Calculations on VMoN2 (P-6m2) with GGA-PBE yield an E_form of -0.79 eV/atom.
With MACE-MPA-0 (machine-learned potential), we obtain for tetragonal GdTiO₂S (#123) an E_form of -2.52 eV/atom.
With GGA-PBE, we obtain for cubic perovskite PbZrO₃ an E_form of -2.47 eV/atom.
With GGA-PBEsol, we obtain for tetragonal FePt₂Ni (#123) an E_form of -0.19 eV/atom.
Calculations on cubic ScHg₂SbO₆ (#225) with GGA-PBE yield an E_form of -1.27 eV/atom.
With DFT-LDA, we obtain for hexagonal MoSeS (#187) (remark: doubtful: it includes the strain energy of another functional's geometry) an E_form of -0.90 eV/atom.
Calculations on rhombohedral PtPd₃Si₄ (#146) with r2SCAN meta-GGA yield an E_form of -0.32 eV/atom.
With GGA-PBEsol, we obtain for orthorhombic BiP₃Se₂Te₄ (#44) an E_form of 0.14 eV/atom.
Calculations on triclinic ScAl₃B₂N₆ (#1) with GGA-PBEsol yield an E_form of -1.33 eV/atom.
With vdW-DF-cx, we obtain for monoclinic In₂GaAsSb₂ (#5) (C2 ordering, 56% unlike pairs) an E_form of 0.00 eV/atom.
With GGA-PBE, we obtain for HfPt2Se6 (C2/m) (remark: doubtful: it includes the strain energy of another functional's geometry) an E_form of -0.65 eV/atom.
With MACE-MPA-0 (machine-learned potential), we obtain for tetragonal Al₂Rh (#123) an E_form of -0.71 eV/atom.